## cyclo[C(C(C)(CH3))CCHC(CH3)(O)CHCH] adsorbed on Ru(10-11)
rev-vdW-DF2 results
shortest C-Ru distance (adsorbate C, surface Ru): 2.05 Å
shortest O-Ru distance (adsorbate O, surface Ru): 2.06 Å
length of the longest C-C bond within the adsorbed species: 1.54 Å
d(C–O) in the adsorbate: 1.48 Å